Calculated properties

Compound & Space group & Case & Theory & Remark & Result \\
\hline
La4AgZn2Al & C2 & - & BEEF-vdW & doubtful: it includes the strain energy of another functional's geometry & ΔEf -0.3 eV per atom \\
CdPb3SSe3 & Imm2, no. 44 & -1% uniaxial strain parallel to [100] & DFT-HSE06 & - & theoretical minimum direct band gap 1.586 eV; hole effective mass (harmonic mean over directions) 0.220 m0 \\
AuNi2Ti & P4/mmm, no. 123 & - & SevenNet-0 (machine-learned potential) & - & polycrystalline shear modulus in the Voigt-Reuss-Hill approximation 43.95 GPa; modulus of elasticity (Hill average) 120.3 GPa; C11 211.7 GPa; C12 127.8 GPa; C13 130.2 GPa; C33 174.9 GPa \\
Al4CaIrSi2 & P4/mmm, no. 123 & applied [100]–[001] shear of +1.2% & PET-OMAD-S (machine-learned potential) & - & strain energy 0.427 meV per atom; shear stress 0.649 GPa \\
CuSbSr2 & Fm-3m, no. 225 & - & PET-OMat-S (machine-learned potential) & - & aggregate compressional wave velocity VP 3.458 km/s; polycrystalline transverse sound velocity 1.974 km/s; Debye temperature from elastic constants 209.1 K \\
CCoPdY2 & P4/mmm, no. 123 & biaxially strained by +1% in the (001) plane & DFT-r2SCAN & - & V/N 18 Å^3/atom \\
Cu2O2Pb2S2Zn & I4/mmm, no. 139 & - & DFT-PBEsol & - & V/N 15 Å^3/atom \\
nickel thiogallate & C2/m, no. 12 & biaxially strained by -4.5% in the (001) plane & r²SCAN+D3(BJ) & - & magnetization M 0.0 μB/atom \\
HfNbSe4 & P-3m1 & - & vdW-DF3-opt2 & - & ΔEf -1.1 eV per atom \\
BeTe2Zn & Pm, no. 6 & - & PET-MAD-S 1.6+D3(BJ) (machine-learned potential) & - & V/N 25 Å^3/atom \\
HgS2TeZn2 & I-4m2, no. 119 & - & Stillinger-Weber (force field) & without LO-TO splitting & top zone-centre optical mode 423 cm⁻¹ \\
Br2IPbRb & Cmc2_1, no. 36 & - & revTPSS & - & conduction-band effective mass 0.49 m0 \\